NbCoSn (space group F-43m), +1.5% biaxial strain in the (001) plane, other dimensions held by GW (G₀W₀@PBE) => theoretical electronic band gap 0.9 eV
CdMg$_3$S$_2$Se$_2$ (space group P3m1, No. 156), under 8 GPa pressure by PBE => theoretical electronic band gap 2.0 eV
rubidium fluoride (space group Fm$\bar{3}$m, No. 225), constrained to the CsF lattice by LDA => theoretical electronic band gap 5.0 eV; vs experimental value: unstrained RbF (cubic NaCl, Fm-3m): band gap 10.0 eV
PbHfTa$_2$Se$_8$ (space group Cm, No. 8), constrained to the PbTiTa$_2$Se$_8$ lattice by PBEsol => theoretical electronic band gap 0.0 eV
WZrC$_2$ (space group R$\bar{3}$m, No. 166), constrained to the WTiC$_2$ lattice by LDA => theoretical electronic band gap 0.0 eV
indium(II) sulfide (space group P6$_3$/mmc, No. 194) by PBEsol0 => theoretical electronic band gap 2.1 eV; vs experimental value: InS (orthorhombic, Pnnm): band gap 1.9 eV
half-Heusler TiNiSn (space group F-43m) by LDA => theoretical electronic band gap 0.5 eV
cubic perovskite barium metastannate by HSE06@PBE => theoretical electronic band gap 2.5 eV; vs experimental value: band gap 3.1 eV (perovskite)
GeSb2Te4, sheet by HSEsol => theoretical electronic band gap 0.6 eV
MgFeO$_3$ (space group R$\bar{3}$, No. 148) by LDA+U => theoretical electronic band gap 0.0 eV
Ta4VC5 (space group C2/m), at 9 GPa by SCAN => theoretical electronic band gap 0.0 eV
ReMn$_5$Pt$_2$ (space group P4/mmm, No. 123) by PBE => theoretical electronic band gap 0.0 eV
aluminium thiophosphate (space group I222, No. 23), biaxial ε$_∥$ = +1.6%, (001) plane by r2SCAN+D3(BJ) => theoretical electronic band gap 2.8 eV
Ge$_3$Si (space group P3m1, No. 156), shear strain of +3.6% between the [1$\bar{1}$00] and [0001] directions by PBEsol (remark: doubtful: the gap is so narrow that the bands may be crossed or inverted) => theoretical electronic band gap 0.0 eV
LuScAl$_2$O$_6$ (space group P2$_1$/c, No. 14) by optB86b-vdW => theoretical electronic band gap 3.1 eV
hafnium zirconate (space group P2$_1$/m, No. 11) by HSE06@PBE => theoretical electronic band gap 6.2 eV
In$_2$PCl (space group P$\bar{6}$m2, No. 187), under 2 GPa pressure by LDA => theoretical electronic band gap 0.0 eV
Cd$_4$S$_3$Te (space group Cm, No. 8) by PBE0@PBE => theoretical electronic band gap 1.9 eV
SnSi3Ge4 (space group I-42m) by PBEsol => theoretical electronic band gap 0.4 eV
Mg$_2$CrMoO$_8$ (space group Amm2, No. 38) by HSE06 (remark: doubtful: the run may have ended in a false, metastable or unconverged electronic or spin state) => theoretical electronic band gap 3.9 eV
Ba2AsTaO6 (space group Pmm2) by SCAN => theoretical electronic band gap 0.0 eV
K4BePAs (space group R3m), +1.12% shear strain between [1-100] and [0001] by HSE06@PBE => theoretical electronic band gap 1.6 eV
Ge2SiC (space group P-4m2), -2% biaxial strain in the (001) plane by r2SCAN => theoretical electronic band gap 0.0 eV
CdZnO2 (space group P-4m2), +1% biaxial strain in the (100) plane by PBEsol+SOC => theoretical electronic band gap 0.0 eV